{"compound": "LaCu7O12", "space_group": "Im-3", "system": "at 600 kelvin", "method": "r²SCAN", "percentage contribution of four-phonon processes to the scattering of heat-carrying phonons": 6, "off-diagonal contribution to lattice thermal conductivity in percent": 8}
{"compound": "Yb3Ga5O12 garnet", "system": "at 600 kelvin", "method": "r²SCAN", "percentage contribution of four-phonon processes to the scattering of heat-carrying phonons": 6, "off-diagonal contribution to lattice thermal conductivity in percent": 28}
{"compound": "P2O5", "space_group": "Fdd2", "system": "at 600 K", "method": "r²SCAN", "percentage contribution of four-phonon processes to the scattering of heat-carrying phonons": 12, "off-diagonal contribution to lattice thermal conductivity in percent": 21}
{"compound": "kieserite-type CoSeO4·H2O", "system": "at 300 kelvin", "method": "r²SCAN+U", "percentage contribution of four-phonon processes to the scattering of heat-carrying phonons": 12, "off-diagonal contribution to lattice thermal conductivity in percent": 9}
{"compound": "Mn(SO4)2", "space_group": "C2/m", "system": "at 300 K", "method": "r²SCAN+U+rVV10", "percentage contribution of four-phonon processes to the scattering of heat-carrying phonons": 16, "off-diagonal contribution to lattice thermal conductivity in percent": 2}
{"compound": "Na5Y4Si4O16F", "space_group": "I-4", "system": "at 300 kelvin", "method": "r²SCAN", "percentage contribution of four-phonon processes to the scattering of heat-carrying phonons": 19}
{"compound": "Pd(NO3)2", "space_group": "P21/c", "system": "at 300 K", "method": "r²SCAN+rVV10", "percentage contribution of four-phonon processes to the scattering of heat-carrying phonons": 9, "off-diagonal contribution to lattice thermal conductivity in percent": 6}
{"compound": "LiInSiO4", "space_group": "Pnma", "system": "at 300 K", "method": "r²SCAN", "percentage contribution of four-phonon processes to the scattering of heat-carrying phonons": 9}
{"compound": "UO2Cl2 (uranyl chloride)", "space_group": "Pnma", "system": "at 300 kelvin", "method": "r²SCAN", "percentage contribution of four-phonon processes to the scattering of heat-carrying phonons": 13, "off-diagonal contribution to lattice thermal conductivity in percent": 8}
{"compound": "Gd(SO4)Cl", "space_group": "P2_1/c", "system": "at 300 kelvin", "method": "r²SCAN", "percentage contribution of four-phonon processes to the scattering of heat-carrying phonons": 8, "off-diagonal contribution to lattice thermal conductivity in percent": 29}